Computed values

Within Boltzmann equation in r2SCAN, CdMg3S4 in Pmn2_1, no. 31 (temperature: 300) is found to have a mean lattice thermal conductivity at 300 K by the Boltzmann equation in r2SCAN of 8.90 W/(m K), a lattice thermal conductivity in its worst direction at 300 K by the Boltzmann equation in r2SCAN of 7.93 W/(m K), a ratio of the best direction's lattice thermal conductivity to the worst's at 300 K by the Boltzmann equation in r2SCAN of 1.19, a mean width of the phonons, as a share of their frequency, in r2SCAN at 300 K of 1.0 % and a share of the lattice thermal conductivity that is tunnelling between modes in r2SCAN at 300 K of 2.15 %.
CuKNd2S4 in Cmcm, no. 63 was studied in HSE06 hybrid DFT (remark: 4f levels left out), where its calculated least direct gap equals 1.98 eV.